DFT results

Crystal  Symmetry  System  measured  Functional  Result
MnFeSb  P4/nmm  -  -  revTPSS  total magnetic moment per atom 0.00 Bohr magnetons per atom
galena (PbS)  Fm-3m  +1.5% uniaxial strain along [001]  unstrained PbS (NaCl type, Fm-3m): band gap = 0.42 eV (300 K, direct)  GW (G0W0@PBE)  calculated Eg 0.67 eV